Computed values

Within DFT-r2SCAN, HfPtZn2 [F-43m] is found to have an imaginary part of the interband dielectric function at 3 eV of 12 and an imaginary part of the interband dielectric function at 5 eV of 12. GePd5Ti [P4/mmm] was studied in DFT-r2SCAN, where its imaginary part of the interband dielectric function at 3 eV equals 20 and its imaginary part of the interband dielectric function at 5 eV equals 6.9. Within DFT-r2SCAN, Ga3Ti3V2 [Immm] is found to have a maximum local spin magnetic moment μ_spin within a sphere of 1.19 Bohr magnetons. YRuPdSi2 [I-4m2] was studied in DFT-r2SCAN, where its imaginary part of the interband dielectric function at 3 eV equals 9.0 and its imaginary part of the interband dielectric function at 5 eV equals 7.0.